Simulation summary

We ran r2SCAN meta-GGA on a Co-on-Ni substitution (Co_Ni) (15-fold site) in orthorhombic nickel boride Ni5B3 [Fmmm] (substituted fraction x = 1/20) and found that its electronic density of states near the Fermi level (within about 0.4 eV) is 0.479 states/eV per atom. We ran HSE06 hybrid DFT on a neutral native Mo interstitial (Mo_i) in orthorhombic MoPO4 [Cmcm] (48-atom cell, chemical potentials of the pure elements) (remark: not the ground state; doubtful: it includes the strain energy of another functional's geometry) and found that its E_form is 5.51 eV. When a Sr-on-Ba substitution (Sr_Ba) (site 2 of 3) in tetragonal barium lanthanum titanium oxide Ba3LaTi4O12 [P4/mmm] (substituted fraction x = 1/6) is calculated with PET-OMAD-S (machine-learned potential), the substitution energy E_sub is -0.34 eV. When tetragonal ZnGa2SiAs4 [I-42m] is calculated with rVV10, the E_form is -0.25 eV/atom.